{"compound": "TiPt2Se3Te3", "space_group": "P3m1", "system": "Bi substituting for Te (site 3 of 3), 1 in 12", "method": "rVV10", "substitution energy [eV]": 0.21}
{"compound": "Sc3NO3", "space_group": "P21/m", "system": "F substituting for O (site 3 of 3), 1 in 12", "method": "r²SCAN", "remark": "doubtful", "substitution energy [eV]": 0.61}
{"compound": "Nb2AlC MAX phase", "space_group": "P63/mmc", "system": "Au substituting for Al, 1 in 8", "method": "r²SCAN", "remark": "doubtful", "substitution energy [eV]": 0.81}
{"compound": "TiPtSi", "space_group": "No. 62", "system": "substitutional Nb on the Ti site (Nb_Ti), site fraction 1/8", "method": "r²SCAN", "substitution energy [eV]": 0.61}
{"compound": "Ca3Pd2Au7", "space_group": "No. 12", "system": "substitutional Na on the Ca site (Na_Ca) (20-fold site), site fraction 1/9", "method": "PET-OMAD-S (machine-learned potential)", "substitution energy [eV]": 1.61}
{"compound": "Ca2SiS4", "space_group": "Fddd", "system": "Na substituting for Ca, 1 in 8", "method": "r²SCAN+D3(BJ)-ATM", "remark": "doubtful: it includes the strain energy of another functional's geometry", "substitution energy [eV]": 3.58}
{"compound": "Ba3ScRu2O9", "space_group": "No. 164", "system": "substitutional Ca on the Ba site (Ca_Ba) (site 1 of 2), site fraction 1/6", "method": "PET-OMat-S (machine-learned potential)", "substitution energy [eV]": 0.31}
{"compound": "L12 FePd3", "system": "substitutional Ru on the Fe site (Ru_Fe), site fraction 1/8", "method": "PET-OMat-S (machine-learned potential)", "substitution energy [eV]": 1.27}